According to DFT-PBEsol, TaWIrPt5 (No. 38) has a Debye temperature from elastic constants of 315.5 K.
According to DFT-r2SCAN, RbCaLuF6 (No. 174) has a Debye temperature from elastic constants of 358.8 K.
At the DFT-r2SCAN level, Bi2CN2O2 (No. 194) shows a Debye temperature from elastic constants of 241.1 K.
According to DFT-r2SCAN, IrCu11 (C2/m) has a Debye temperature from elastic constants of 346.4 K.
According to DFT-PBEsol, CoNi2Sn8 (No. 2) has a Debye temperature from elastic constants of 230.6 K.
At the DFT-r2SCAN level, Zn2MnPN4 (No. 38) shows a Debye temperature from elastic constants of 634.5 K.
According to DFT-r2SCAN, VS (No. 109) (on the lattice of NbS) has a Debye temperature from elastic constants of 495.0 K.
At the DFT-r2SCAN level, Ti3Ta2N4 (No. 12) (at 4 GPa) shows a Debye temperature from elastic constants of 587.1 K.